{"formula": "amorphous SiO2 with 4.1 OH groups/nm²", "case": "intact adsorbed GaMe3, surface coverage 0.69 nm⁻²", "xc": "r²SCAN on r²SCAN+rVV10 geometries", "remark": "one small patch, and a learned potential made the glass; the surface is metastable, as it has a lower form", "change in vacuum level on adsorption (after minus before) [eV]": -0.15}
{"formula": "amorphous Al2O3 with 7.2 OH groups/nm²", "case": "reacted SiMe3Cl (split into C3H9Si (on O) and Cl (with no bond to the surface)), surface coverage 0.90 nm⁻²", "xc": "r²SCAN on r²SCAN+rVV10 geometries", "remark": "one small patch, and a learned potential made the glass; the surface is metastable, as it has a lower form; other products may be lower", "change in vacuum level on adsorption (after minus before) [eV]": -0.07}